Calculated properties

Q: What does DFT-r2SCAN give for U2Ru3Be in R-3m?
A: The mean Bader basin volume V_Bader of U is 18.4 Å³, the mean Bader basin volume V_Bader of Ru is 18.4 Å³ and the mean Bader basin volume V_Bader of Be is 2.8 Å³.

Task: estimate the DFT-r2SCAN result for Pd8Ag in I4/mmm, tetragonal.
Answer: mean Bader basin volume V_Bader of Pd 15.2 Å³ and mean Bader basin volume V_Bader of Ag 14.7 Å³

Q: What does r2SCAN+rVV10 give for Ba3Y3ScSe8 in R-3m, rhombohedral?
A: The mean Bader basin volume V_Bader of Ba is 28.1 Å³, the mean Bader basin volume V_Bader of Y is 15.7 Å³, the mean Bader basin volume V_Bader of Sc is 11.6 Å³ and the mean Bader basin volume V_Bader of Se is 37.1 Å³.

Task: estimate the DFT-r2SCAN result for LaNi2Al in R-3m, rhombohedral.
Answer: mean Bader basin volume V_Bader of La 23.0 Å³, mean Bader basin volume V_Bader of Ni 20.1 Å³ and mean Bader basin volume V_Bader of Al 10.5 Å³

Q: What does r2SCAN+U give for Ba4CaMn2MoO12 in R3m, rhombohedral?
A: The mean Bader basin volume V_Bader of Ba is 23.2 Å³, the mean Bader basin volume V_Bader of Ca is 10.7 Å³, the mean Bader basin volume V_Bader of Mn is 6.6 Å³, the mean Bader basin volume V_Bader of Mo is 8.4 Å³ and the mean Bader basin volume V_Bader of O is 13.5 Å³.

Q: What does r2SCAN+rVV10 give for CuPd2F11 in Ibam, orthorhombic?
A: The mean Bader basin volume V_Bader of Cu is 12.3 Å³, the mean Bader basin volume V_Bader of Pd is 10.3 Å³ and the mean Bader basin volume V_Bader of F is 14.8 Å³.

Task: estimate the DFT-r2SCAN result for Ti2NiIr in Fmmm, orthorhombic.
Answer: mean Bader basin volume V_Bader of Ti 9.6 Å³, mean Bader basin volume V_Bader of Ni 15.8 Å³ and mean Bader basin volume V_Bader of Ir 22.3 Å³

Task: estimate the DFT-r2SCAN result for SrMoO4 in P2_1/c, monoclinic.
Answer: mean Bader basin volume V_Bader of Sr 16.8 Å³, mean Bader basin volume V_Bader of Mo 10.9 Å³ and mean Bader basin volume V_Bader of O 16.4 Å³

Q: What does r2SCAN+U give for KTl2UCl6 in C2/m?
A: The mean Bader basin volume V_Bader of K is 21.3 Å³, the mean Bader basin volume V_Bader of Tl is 36.2 Å³, the mean Bader basin volume V_Bader of U is 21.6 Å³ and the mean Bader basin volume V_Bader of Cl is 36.4 Å³.

Q: What does DFT-r2SCAN give for Ti4RhC2S in P-6m2, hexagonal?
A: The mean Bader basin volume V_Bader of Ti is 8.8 Å³, the mean Bader basin volume V_Bader of Rh is 21.3 Å³, the mean Bader basin volume V_Bader of C is 13.1 Å³ and the mean Bader basin volume V_Bader of S is 18.1 Å³.

Task: estimate the DFT-r2SCAN result for Y6PdP2Se3 in C2/m.
Answer: mean Bader basin volume V_Bader of Y 15.7 Å³, mean Bader basin volume V_Bader of Pd 32.8 Å³, mean Bader basin volume V_Bader of P 30.8 Å³ and mean Bader basin volume V_Bader of Se 32.1 Å³

Task: estimate the DFT-r2SCAN result for SrZn3In in I4mm, tetragonal.
Answer: mean Bader basin volume V_Bader of Sr 20.1 Å³, mean Bader basin volume V_Bader of Zn 20.5 Å³ and mean Bader basin volume V_Bader of In 28.7 Å³